Calculated properties

When the O vacancy (V(O)) in rutile TiO₂ (P4₂/mnm, No. 136) (total magnetic moment 0 μB for q = +2 and 1 μB for q = +1) is calculated with DD-r2SCAN (remark: depends on the cell's size; from an extrapolated curve; such values missed their lab check), the lattice relaxation energy in charge state +1, starting from the relaxed structure of charge state +2 is 0.75 eV and the Huang–Rhys S of the final charge state +1 after a vertical transition at the geometry of charge state +2 is 16.
When B on Si's site next to Ga on Si's site in diamond cubic Si (Fd-3m) (net spin 0 μB at charge 0 and 1 μB at charge -1) is calculated with DD-r2SCAN (remark: the spin is unsure; from an extrapolated curve; such values missed their lab check), the lattice relaxation energy in charge state 0, starting from the relaxed structure of charge state -1 is 0.12 eV and the Huang–Rhys S of the final charge state 0 after a vertical transition at the geometry of charge state -1 is 11.
We ran DD-r2SCAN on the C–Mg complex (Cᵢ–Mg(Si)) in 4H-SiC (quasi-cubic (k) Si site, total magnetic moment 1 μB for q = +1 and 0 μB for q = 0, metastable configuration for q = 0) (remark: it has rearranged away from the named sites; such values missed their lab check) and found that its lattice relaxation energy in charge state +1, starting from the relaxed structure of charge state 0 is 0.82 eV, its Huang–Rhys S of the final charge state +1 after a vertical transition at the geometry of charge state 0 is 15, its accepting-mode phonon energy ħΩ for charge state +1, along the +1/0 configuration coordinate is 50 meV, its lattice relaxation energy in charge state 0, starting from the relaxed structure of charge state +1 is 0.70 eV, its Huang–Rhys S of the final charge state 0 after a vertical transition at the geometry of charge state +1 is 13 and its accepting-mode phonon energy ħΩ for charge state 0, along the +1/0 configuration coordinate is 51 meV.
We ran DD-r2SCAN on the H–Sn complex (Hᵢ–Sn(Si)) in alpha-quartz SiO₂ (P3₂21, No. 154) (total magnetic moment 0 μB for q = +1 and 1 μB for q = 0) (remark: such values missed their lab check) and found that its lattice relaxation energy in charge state +1, starting from the relaxed structure of charge state 0 is 2.38 eV and its lattice relaxation energy in charge state 0, starting from the relaxed structure of charge state +1 is 2.23 eV.
When the H–Ti complex (Hᵢ–Ti(Al)) in AlN (μ_tot(q = +1) = 1 μB, μ_tot(q = 0) = 0 μB, q = 0 in a metastable atomic configuration) is calculated with HSE (remark: one charge is never the lowest (negative U); a lower electronic state was found; such values missed their lab check), the lattice relaxation energy in charge state +1, starting from the relaxed structure of charge state 0 is 0.94 eV, the Huang–Rhys S of the final charge state +1 after a vertical transition at the geometry of charge state 0 is 20, the accepting-mode phonon energy ħΩ for charge state +1, along the +1/0 configuration coordinate is 41 meV, the lattice relaxation energy in charge state 0, starting from the relaxed structure of charge state +1 is 0.72 eV, the Huang–Rhys S of the final charge state 0 after a vertical transition at the geometry of charge state +1 is 14 and the accepting-mode phonon energy ħΩ for charge state 0, along the +1/0 configuration coordinate is 42 meV.
When the Ti–Mg complex (Ti(Hf)–Mg(Hf)) in monoclinic HfO₂ (P2₁/c, No. 14) (μ_tot(q = 0) = 0 μB, μ_tot(q = -1) = 1 μB, q = -1 in a metastable atomic configuration) is calculated with r²SCAN (remark: one charge is never the lowest (negative U); from an extrapolated curve; such values missed their lab check), the lattice relaxation energy in charge state 0, starting from the relaxed structure of charge state -1 is 2.17 eV.
We ran DD-r2SCAN on the Al vacancy (V(Al)) in rhombohedral perovskite LaAlO₃ (total magnetic moment 0 μB for q = -1 and 1 μB for q = -2) (remark: one charge is never the lowest (negative U); from an extrapolated curve; such values missed their lab check) and found that its lattice relaxation energy in charge state -1, starting from the relaxed structure of charge state -2 is 2.09 eV and its lattice relaxation energy in charge state -2, starting from the relaxed structure of charge state -1 is 5.21 eV.
When Ni incorporated on the La sublattice (Ni(La)) in A-type La₂O₃ (total magnetic moment 4 μB for q = +1 and 3 μB for q = 0) is calculated with HSE (remark: the same atoms are lower as another defect; from an extrapolated curve; such values missed their lab check), the lattice relaxation energy in charge state +1, starting from the relaxed structure of charge state 0 is 0.97 eV and the Huang–Rhys S of the final charge state +1 after a vertical transition at the geometry of charge state 0 is 36.